Relaxed structures from a DFT study of the aqueous equilibrium [WO(OH)3(H2O)2] + C2H2O4 ⇌ [WO(C2O4)(OH)(H2O)2] + 2 H2O; ligand, in any protonation state: oxalate

They can include metastable forms and fragments. Learned potentials proposed many of the starting structures.

A dissolved species (2 C, 5 H, 8 O and 1 W atoms, doublet), relaxed in B3LYP-D4 in a continuum of water:
16
pbc="F F F"
W 0.526 0.743 0.087
O -0.43 -1.062 -3.437
C -0.402 -0.514 -2.355
O 0.69 -0.224 -1.687
C -1.703 -0.08 -1.61
O -1.46 0.478 -0.458
O -2.804 -0.266 -2.093
O 2.266 0.13 0.689
O 0.744 2.373 -0.386
O 0.17 1.229 2.143
O -0.055 -1.352 0.931
H 2.875 -0.236 0.027
H -0.733 1.128 2.493
H 0.782 0.877 2.815
H -0.974 -1.504 1.208
H 0.509 -1.718 1.633

A dissolved species (2 C, 3 H, 7 O and 1 W atoms, doublet), relaxed in B3LYP-D4 in a continuum of water:
13
pbc="F F F"
W 0.476 0.595 -0.394
O -2.935 -0.954 1.217
C -1.872 -0.426 0.973
O -1.28 -0.416 -0.2
C -1.047 0.331 2.055
O 0.081 0.806 1.579
O -1.427 0.445 3.2
O 2.306 0.236 0.095
O 0.3 2.17 -1.023
O 0.78 -0.592 -2.086
H 2.925 -0.122 -0.564
H 0.057 -1.091 -2.508
H 1.635 -0.982 -2.344

A dissolved species (2 C, 5 H, 8 O and 1 W atoms, doublet), relaxed in B3LYP-D4 in a continuum of water:
16
pbc="F F F"
W 0.44 0.276 0.744
O -1.377 1.176 0.676
C -2.444 0.436 0.492
O -3.584 0.854 0.46
C -2.111 -1.077 0.311
O -0.832 -1.32 0.358
O -2.987 -1.906 0.144
O 1.299 1.958 0.303
O 0.658 0.076 2.43
O 0.27 0.191 -1.572
O 2.256 -0.749 0.253
H 2.194 -1.601 -0.216
H 0.953 0.642 -2.095
H 2.168 1.957 -0.132
H 2.988 -0.249 -0.154
H 0.111 -0.665 -2.002

A dissolved species (2 C, 5 H, 8 O and 1 W atoms, doublet), relaxed in B3LYP-D4 in a continuum of water:
16
pbc="F F F"
W 0.556 0.723 0.041
O -0.402 -0.875 -3.582
C -0.373 -0.386 -2.472
O 0.719 -0.131 -1.792
C -1.673 0.007 -1.704
O -1.429 0.492 -0.519
O -2.774 -0.145 -2.198
O 2.315 0.057 0.52
O 0.779 2.38 -0.326
O 0.16 1.092 2.113
O -0.022 -1.411 0.766
H 2.539 -0.084 1.455
H 0.754 0.712 2.786
H -0.753 0.963 2.43
H -0.94 -1.569 1.044
H 0.544 -1.825 1.439

A dissolved species with 12 outer waters (2 C, 29 H, 20 O and 1 W atoms, doublet), relaxed in B3LYP-D4 in a continuum of water:
52
pbc="F F F"
W 0.29 0.117 -1.464
O -1.26 -2.01 -4.597
C -1.04 -1.328 -3.614
O 0.139 -1.102 -3.102
C -2.194 -0.63 -2.83
O -1.773 0.081 -1.829
O -3.361 -0.774 -3.159
O 2.035 -0.556 -0.885
O 0.656 1.611 -2.232
O 0.13 0.972 0.414
O -0.419 -1.73 -0.356
H 2.468 -1.246 -1.456
H -0.374 1.859 0.52
H 0.239 0.528 1.306
H -1.372 -1.884 -0.084
H 0.176 -1.99 0.399
O 1.552 -2.13 1.417
H 1.994 -1.585 0.732
H 1.26 -1.469 2.082
O 0.601 -3.92 -1.903
H 0.665 -4.648 -1.267
H 0.157 -3.196 -1.413
O 0.036 3.731 3.088
H 0.842 3.165 3.055
H -0.433 3.448 3.887
O 2.988 -2.616 -2.376
H 2.189 -3.179 -2.224
H 3.717 -3.085 -1.943
O 3.397 1.273 0.623
H 2.968 0.552 0.096
H 4.35 1.108 0.578
O -2.901 -2.305 0.35
H -3.03 -2.253 1.309
H -3.646 -1.783 -0.041
O 0.52 0.01 2.832
H -0.234 0.051 3.44
H 1.149 0.724 3.106
O -1.14 3.158 0.694
H -2.041 2.778 0.733
H -0.873 3.408 1.614
O -4.926 -0.799 -0.793
H -4.655 0.042 -0.376
H -4.527 -0.745 -1.686
O -3.289 1.34 0.278
H -2.751 0.956 -0.444
H -3.075 0.792 1.049
O 2.34 3.493 -0.755
H 1.719 3.008 -1.329
H 2.775 2.775 -0.246
O 2.269 2.044 2.991
H 2.733 1.789 2.153
H 2.961 2.15 3.661

A dissolved species with 12 outer waters (2 C, 29 H, 20 O and 1 W atoms, doublet), relaxed in B3LYP-D4 in a continuum of water:
52
pbc="F F F"
W 0.191 -0.093 -0.501
O -0.362 -2 -4.081
C -0.458 -1.465 -2.995
O 0.547 -1.091 -2.246
C -1.839 -1.143 -2.351
O -1.729 -0.534 -1.21
O -2.891 -1.441 -2.894
O 2.025 -0.481 0.084
O 0.267 1.558 -0.978
O -0.299 0.474 1.479
O -0.272 -2.042 0.488
H 2.73 -0.046 -0.467
H -0.902 1.272 1.621
H 0.458 0.469 2.124
H -1.202 -2.074 0.876
H 0.334 -2.321 1.241
O -2 2.41 1.709
H -2.147 2.775 2.594
H -1.822 3.187 1.108
O 1.978 -0.021 2.751
H 2.279 -0.13 1.815
H 2.593 0.598 3.173
O 2.408 3.047 0.097
H 2.509 2.755 1.017
H 1.622 2.558 -0.228
O 1.326 -2.792 2.474
H 2.068 -3.031 1.871
H 1.59 -1.924 2.838
O -3.637 0.356 0.654
H -3.112 0.143 -0.144
H -3.154 1.107 1.061
O -1.51 4.406 0
H -0.613 4.818 0.096
H -2.137 5.141 0.069
O 1.014 5.455 0.203
H 1.175 5.887 1.056
H 1.593 4.656 0.206
O 3.068 -3.036 0.352
H 2.737 -2.124 0.172
H 4.023 -2.937 0.478
O -2.701 -2.082 1.539
H -3.089 -1.189 1.355
H -2.646 -2.145 2.504
O 3.855 1.01 -1.251
H 3.537 1.83 -0.813
H 4.768 0.896 -0.945
O -3.346 -2.842 -5.312
H -4.313 -2.904 -5.313
H -3.132 -2.361 -4.485
O -0.38 -4.18 -1.355
H -0.675 -4.937 -0.827
H -0.326 -3.441 -0.713
